1. PtRhMo$_{2}$ in Pmmm, #47: PBEsol lowest optical phonon at the zone centre (negative if imaginary) 116.8 cm⁻¹, electron-phonon coupling constant λ 0.559, electrons' mean free path at 300 K 6.913 nm
2. SnTiHfBa$_{3}$O$_{9}$ in P3m1, #156: HSE06 calculated band gap 4.58 eV
3. Ru$_{3}$V$_{2}$Zr in P4/mmm, #123: HSE06 (remark: doubtful: it includes the strain energy of another functional's geometry) formation energy -0.51 eV/atom
4. CaGe$_{3}$S$_{4}$ in Pm, #6, -2.4% (010) biaxial strain: rVV10 longest distance from Ge to its first shell of neighbours 3.082 Å, strain normal to the (010) plane 1.433 %